Simulation summary

Within PBEsol, NiSr2P (Amm2, #38) is found to have a cell volume per atom of 24.5 A^3/atom.